Calculated properties

fcc Fe in No. 225, Co at a substitutional site (Co_Fe), with 3.7% cobalt | hybrid DFT (HSE06) | density of states within about 0.4 eV of the Fermi energy 0.587 states/eV per atom | spin polarization around the Fermi energy -54.42 % | net μ_spin per cell 82.71 Bohr magnetons | largest local magnetic moment (spin contribution) 3.228 Bohr magnetons
Y6PtIn2 in P-62m, Pb substituting for In, 1 in 6 | AM05 (remark: doubtful: it includes the strain energy of another functional's geometry) | ΔE_sub -0.31 eV
monoclinic ordered Cd0.8Hg0.2S0.6Te0.4 in No. 8, neutral Te vacancy (V_Te) (site 1 of 2), supercell of 30 atoms | PBEsol0 | theoretical maximum gap around the Fermi energy 0.839 eV | theoretical HOMO-LUMO energy gap ΔE_HL 0.839 eV
LaBi2O4I in P4/mmm, neutral I-on-Bi antisite, 32-atom cell, from the pure elements | r2SCAN+SOC (remark: doubtful: it includes the strain energy of another functional's geometry) | ΔE_f 2.95 eV
tetragonal Pd2AuSn in No. 123, neutral Pd-on-Au antisite defect (Pd_Au), supercell of 32 atoms | optPBE-vdW | density of states within about 0.4 eV of the Fermi energy 0.501 states/eV per atom
ordered PdTeSe0.5S0.5, sheet | optPBE-vdW (remark: doubtful) | work function 6.12 eV
trigonal SrTa2O6(11-20) surface in No. 162, 10.6 Å slab | TM (remark: doubtful: it includes the strain energy of another functional's geometry) | specific surface energy 1.01 J/m^2
cubic VCr4Al in No. 216 | vdW-DF-cx | density of states within about 0.4 eV of the Fermi energy 0.632 states/eV per atom
LaTiPt2Zn in I-4m2, (100) surface, 8.1 Å film | DFT (r2SCAN) | work function 3.61 eV
monoclinic Ba2SiS4 in No. 11, neutral Li interstitial (Li_i), supercell of 28 atoms | vdW-DF-C09 | theoretical HOMO-LUMO energy gap ΔE_HL 0.000 eV
tetragonal MnAu12Ag3 in No. 123, Zn replacing Ag (Zn_Ag) (site 1 of 2), 1 out of 6 | DFT (PBEsol) | lattice parameter a 4.102 Å | cell parameter along the c axis 15.86 Å | average nearest-neighbor distance at the 12-coordinate dopant site 2.846 Å | per-atom volume change ΔV/V_0 -0.514 %
tetragonal Cu2CdGeTe4 in No. 121, Hg replacing Cu (Hg_Cu), 1 out of 8 | PET-MAD-S 1.6 (machine-learned potential) | ΔE_sub 0.28 eV
CrGa2AlO6 in R3, neutral Al-on-Cr antisite, 40-atom cell, from the pure elements | hybrid DFT (HSE06) (remark: doubtful: it includes the strain energy of another functional's geometry) | ΔE_f -2.01 eV
monoclinic ordered Ga3.5Al0.5N3P in No. 8, C replacing P (C_P) (next to 1 Al and 3 Ga), 1 out of 4 | PBEsol+D3(BJ) (remark: doubtful: it includes the strain energy of another functional's geometry) | ΔE_sub 0.93 eV
monoclinic Mg5HfAu6(1 0 0) surface in No. 12, 13.9 Å slab | SG4 | work function 4.03 eV
hexagonal LaZrNi8B2 in No. 191, neutral B vacancy (V_B), supercell of 36 atoms | DFT (r2SCAN) | average outward relaxation of the first-neighbor shell around the defect -0.023 Å | maximum host-atom displacement 0.098 Å
orthorhombic Ir4Mg3Si in No. 69 | HSE12s | density of states within about 0.4 eV of the Fermi energy 0.225 states/eV per atom
monoclinic Co4Ag4CuRu3 in No. 8 | hybrid DFT (HSE06) (remark: doubtful: it includes the strain energy of another functional's geometry) | enthalpy of mixing ΔH_mix from the P2/m end members CoAgCu and CoAgRu 27.73 meV per atom
hexagonal MgCuP(10-10) surface in No. 189, 16.3 Å slab | DFT (r2SCAN) | theoretical band gap 0.00 eV
orthorhombic CoNi2Te2(0 1 0) surface in No. 72, 15.5 Å slab | DFT (PBEsol) | density of states within about 0.2 eV of the Fermi energy 0.730 states/eV per atom
D019 TiCo3 in P63/mmc | DFT (r2SCAN) (remark: doubtful) | magnetization M 0.80 μB/atom
hexagonal ordered K2Mg0.5Cd0.5Sn(11-20) surface in No. 187, 13.0 Å slab | DFT (r2SCAN) | specific surface energy 0.37 J/m^2
tetragonal ScZrAl(1 0 0) surface in No. 107, 11.0 Å slab | HISS | work function 3.48 eV
TiPdSi in P-62m | r2SCAN+SOC | volume per atom 14.8 Å^3/atom